| formula | case | method | remark | bond length Cl-Al [Å] | height above the adsorbate-free surface's top heavy atom [Å] |
|---|---|---|---|---|---|
| (111) facet of In2O3 in the bixbyite structure, hydroxylated to 3.4 bridging OH per nm² | Cl atom (in AlCl2; bonded to Al) of the adsorbed product of the step O-H* + AlCl3 → O-AlCl2* + HCl, areal coverage of 0.56 per square nanometer | r²SCAN+rVV10 | the product may have lower forms | 2.10 | 2.2 |